Task: estimate the DFT-LDA result for Al$_{2}$Au$_{2}$Sn (P3m1, no. 156).
Answer: density of states within about 0.2 eV of the Fermi level 0.373 states/eV per atom

Task: estimate the DFT (PBEsol) result for TaRhCoZn (F$\bar{4}$3m, no. 216) (+3.6% biaxial strain in the (110) plane).
Answer: density of states within about 0.2 eV of the Fermi level 0.797 states/eV per atom, mean Fermi velocity 2.711 10⁵ m/s, largest spin moment on one atom 0.000 μB, energy relative to the unstrained cell 28.08 meV/atom and mean in-plane stress, positive in tension 8.093 GPa

Task: estimate the MS-PBEl result for TaIr2Al5 (I4/mmm) (on the lattice of TaCo2Al5).
Answer: density of states within about 0.2 eV of the Fermi level 0.139 states/eV per atom

Task: estimate the r2SCAN meta-GGA result for Mn2CoGe (F-43m) (remark: doubtful: the run may have ended in a false, metastable or unconverged electronic or spin state).
Answer: density of states within about 0.2 eV of the Fermi level 0.440 states/eV per atom, mean Fermi velocity 4.307 10⁵ m/s, spin polarisation near the Fermi level -16.42 % and largest spin moment on one atom 3.853 μB

Task: estimate the LDA+SOC result for Pt$_{5}$InGe (P4/mmm, no. 123) (+1.5% biaxial strain in the (001) plane).
Answer: density of states within about 0.2 eV of the Fermi level 0.552 states/eV per atom

Q: What does BLYP give for Co3CuIn2 (P3m1) (at 4.5 GPa)?
A: The density of states within about 0.2 eV of the Fermi level is 1.109 states/eV per atom, the spin polarisation near the Fermi level is -65.23 % and the largest spin moment on one atom is 1.480 μB.

Q: What does rSCAN give for Rh$_{2}$AuGe (Fm$\bar{3}$m, no. 225) (on the lattice of Rh2CuGe)?
A: The density of states within about 0.2 eV of the Fermi level is 0.435 states/eV per atom and the mean Fermi velocity is 4.599 10⁵ m/s.

Q: What does r2SCAN+rVV10 give for CaPd3Ge (Imma)?
A: The density of states within about 0.2 eV of the Fermi level is 0.421 states/eV per atom.

Q: What does v2-sregTM give for Ti$_{4}$PbC$_{2}$Se (P$\bar{6}$m2, no. 187)?
A: The density of states within about 0.2 eV of the Fermi level is 0.466 states/eV per atom.

Q: What does TASK give for Ti2WSe6 (C2/m)?
A: The density of states within about 0.2 eV of the Fermi level is 0.491 states/eV per atom.

Task: estimate the DFT (PBEsol) result for RbSmO$_{2}$ (R$\bar{3}$m, no. 166).
Answer: density of states within about 0.2 eV of the Fermi level 1.605 states/eV per atom, mean Fermi velocity 0.527 10⁵ m/s, spin polarisation near the Fermi level 100 % and largest spin moment on one atom 5.034 μB

Q: What does DFT-LDA give for Hf3SnSi (Cmmm) (remark: doubtful)?
A: The density of states within about 0.2 eV of the Fermi level is 0.738 states/eV per atom.

Task: estimate the r2SCAN+SOC result for Ni2PtAl3 (P3m1) (+1% biaxial strain in the (10-10) plane, other dimensions held).
Answer: density of states within about 0.2 eV of the Fermi level 0.471 states/eV per atom

Q: What does DFT (PBEsol) give for WPt$_{4}$Ni$_{3}$ (I4/mmm, no. 139) (remark: doubtful: the average over energy may be far from the value at the Fermi level itself, and can even change the other way)?
A: The density of states within about 0.2 eV of the Fermi level is 1.129 states/eV per atom.

Task: estimate the AM05 result for Ni$_{3}$C (R$\bar{3}$c, no. 167).
Answer: density of states within about 0.2 eV of the Fermi level 0.655 states/eV per atom

Task: estimate the DFT (PBEsol) result for AuPb (P6$_{3}$/mmc, no. 194) (on the lattice of AuSn).
Answer: density of states within about 0.2 eV of the Fermi level 0.298 states/eV per atom, mean Fermi velocity 12.84 10⁵ m/s, shear modulus (Hill average) 19.40 GPa, Young's modulus (Hill average) 55.22 GPa, elastic constant C11 131.8 GPa and elastic constant C12 119.8 GPa

Q: What does SCAN give for Zr$_{3}$Ta$_{2}$AlC$_{2}$ (P3m1, no. 156)?
A: The density of states within about 0.2 eV of the Fermi level is 0.614 states/eV per atom.

Task: estimate the r2SCAN meta-GGA result for Cd6Au (R-3).
Answer: density of states within about 0.2 eV of the Fermi level 0.260 states/eV per atom

Task: estimate the HSE06 hybrid DFT result for Sn2TiSe3Te3 (Cm).
Answer: density of states within about 0.2 eV of the Fermi level 0.177 states/eV per atom

Task: estimate the r2SCAN meta-GGA result for Mo2Ni (I4/mcm) (+0.8% biaxial strain in the (001) plane).
Answer: density of states within about 0.2 eV of the Fermi level 0.995 states/eV per atom, energy relative to the unstrained cell 2.315 meV/atom and mean in-plane stress, positive in tension 3.391 GPa

Task: estimate the OFR2 result for FeCo$_{3}$Al$_{4}$ (P4/mmm, no. 123).
Answer: density of states within about 0.2 eV of the Fermi level 0.462 states/eV per atom, spin polarisation near the Fermi level -35.72 % and largest spin moment on one atom 0.364 μB

Q: What does HSE06 hybrid DFT give for UV$_{2}$ (Fd$\bar{3}$m, no. 227)?
A: The density of states within about 0.2 eV of the Fermi level is 1.318 states/eV per atom.

Task: estimate the DFT (PBEsol) result for Ag$_{2}$CuAu$_{3}$ (P3m1, no. 156) (on the lattice of Ag2CuIn3).
Answer: density of states within about 0.2 eV of the Fermi level 0.308 states/eV per atom

Task: estimate the rev-vdW-DF2 result for B$_{4}$N$_{2}$PSb (Cm, no. 8) (-1% biaxial strain in the (100) plane).
Answer: density of states within about 0.2 eV of the Fermi level 0.121 states/eV per atom and mean in-plane stress, positive in tension -3.784 GPa

Task: estimate the PBEsol+SOC result for RbIrPO$_{6}$ (P312, no. 149).
Answer: density of states within about 0.2 eV of the Fermi level 0.485 states/eV per atom, largest spin moment on one atom 0.386 μB and largest orbital moment on one atom, in size 0.060 μB

Q: What does DFT (PBEsol) give for Ta$_{7}$Ni (I4/mmm, no. 139) (at 1.5 GPa)?
A: The density of states within about 0.2 eV of the Fermi level is 0.729 states/eV per atom.

Task: estimate the DFT-LDA result for Pd$_{2}$In$_{3}$ (P$\bar{3}$m1, no. 164) (+2.4% biaxial strain in the (0001) plane).
Answer: density of states within about 0.2 eV of the Fermi level 0.323 states/eV per atom

Q: What does rev-vdW-DF2 give for Zr$_{2}$S (P6$_{3}$/mmc, no. 194) (at 2.5 GPa)?
A: The density of states within about 0.2 eV of the Fermi level is 0.424 states/eV per atom.

Q: What does r2SCAN meta-GGA give for InAl$_{4}$N$_{2}$As$_{3}$ (I$\bar{4}$m2, no. 119)?
A: The density of states within about 0.2 eV of the Fermi level is 0.098 states/eV per atom, the shear modulus (Hill average) is 45.84 GPa, the Young's modulus (Hill average) is 119.3 GPa, the elastic constant C11 is 169.0 GPa, the elastic constant C12 is 69.50 GPa and the elastic constant C13 is 78.90 GPa.

Task: estimate the DFT (PBEsol) result for Ta$_{3}$Co (Cmmm, no. 65) (at 8 GPa).
Answer: density of states within about 0.2 eV of the Fermi level 1.093 states/eV per atom and mean Fermi velocity 3.141 10⁵ m/s

Task: estimate the DFT-LDA result for A15 Mo$_{3}$Si (Pm$\bar{3}$n, no. 223) (+1.5% biaxial strain in the (001) plane) (remark: doubtful).
Answer: density of states within about 0.2 eV of the Fermi level 0.517 states/eV per atom

Task: estimate the v2-sregTM result for Hf$_{4}$VRuN$_{4}$ (Cm, no. 8).
Answer: density of states within about 0.2 eV of the Fermi level 0.475 states/eV per atom